- TiN [Fm-3m, No. 225], diffusion of interstitial Li: r²SCAN Bader charge on Li in the most stable configuration 0.79 e, magnetic moment of the lithium atom in the minimum-energy configuration 0.0 μ_B, ground-state relaxation volume 8.1 Å3, nearest lithium-nitrogen separation in the lowest-energy state 1.82 Å, nearest lithium-titanium separation in the lowest-energy state 2.09 Å
- isolated Li atom on defective free-standing ML 1H-WSe2 (one V_Se, upper Se sublayer), at its adsorption site for approach from above: r2SCAN+rVV10 net Bader charge of Li 0.91 e, Hirshfeld-partitioned spin magnetization on Li 0.03 μ_B, total magnetic moment 1 μ_B, minimum Li–W separation 2.90 Å
- Au [Fm-3m, No. 225], Au-site Li at the energy barrier top for 1/6[11-2] shear on (111): r²SCAN net atomic charge of Li from Bader analysis, site nearest the fault plane 0.88 e, dNN(Li), site closest to fault plane 2.81 Å, net atomic charge of Li from Bader analysis, far from the fault 0.88 e, shortest interatomic distance to Li at a site far from the fault 2.875 Å, relaxation volume far from the fault -3.8 Å3
- zincite (ZnO), Al-Li pair (Al_Zn–Li_Zn), charge 0, atom: Li with 4 O at 1.94 to 2.10 Å, part of the defect: r²SCAN ground-state q_Bader(Li) 0.86 e
- single Li atom on S-deficient freestanding monolayer 1T-PtS2, with a closest pair of S atoms removed from the top and bottom surfaces, at its final position after adsorption: r2SCAN+rVV10 net Bader charge of Li 0.91 e, Hirshfeld-partitioned spin magnetization on Li 0.00 μ_B, total magnetic moment 1 μ_B, minimum Li–S separation 2.55 Å, minimum Li–Pt separation 2.68 Å
- Li single atom on defective free-standing 1H-MoSe2 monolayer with a seven-atom vacancy (1 Mo + its 6 Se neighbours), at its final position after adsorption: r2SCAN+rVV10 net Bader charge of Li 0.90 e, Hirshfeld-partitioned spin magnetization on Li 0.01 μ_B, total magnetic moment 1 μ_B, minimum Li–Se separation 3.06 Å, minimum Li–Mo separation 3.30 Å
- InGaZnO4 [P2/m, No. 10], Li-Sn pair (Li_Zn–Sn_In), Ga and Zn ordered in rows, charge 0, on the In site with 6 O at 2.17 to 2.23 Å, atom: Li with 5 O at 1.96 to 2.42 Å, part of the defect: r²SCAN ground-state q_Bader(Li) 0.86 e
- GaP [F-43m, No. 216], Li interstitial at the (111) ISF, charge state +1: r2SCAN (VASP) net atomic charge of Li from Bader analysis, lowest-energy site in the fault 0.9 e, closest lithium–phosphorus contact at the energetically preferred site inside the fault 2.517 Å, net atomic charge of Li from Bader analysis, far from the fault 0.9 e, minimum Li–P distance far from the fault plane 2.397 Å
- an extra Li atom in amorphous LaAlO3, charge +1, mean over cells: r²SCAN (remark: a learned potential made the glass) Bader atomic charge of Li at the TS of the hop 0.88 e, total magnetic moment at the transition state of migration 0 μ_B, nearest-neighbor distance of Li at the transition state of migration 1.75 Å, glass strain energy at the top of the migration barrier 1.78 eV
- excess Li atom dissolved in porous OSG (SiCOH) at two methyl groups per three Si, in charge state 0, mean value across supercells: r²SCAN (remark: the glass is a bond-switching model) Bader atomic charge of Li at the TS of the hop 0.35 e, total magnetic moment at the transition state of migration 1 μ_B, nearest-neighbor distance of Li at the transition state of migration 2.01 Å, glass strain energy at the top of the migration barrier 0.24 eV
- lithium interstitial in amorphous Si4O5N2, in charge state 0, mean value across supercells: r²SCAN (remark: a learned potential made the glass; charge or spin leaves the guest in some cells) Bader atomic charge of Li at the TS of the hop 0.93 e, total magnetic moment at the transition state of migration 1 μ_B, nearest-neighbor distance of Li at the transition state of migration 1.97 Å, glass strain energy at the top of the migration barrier 3.29 eV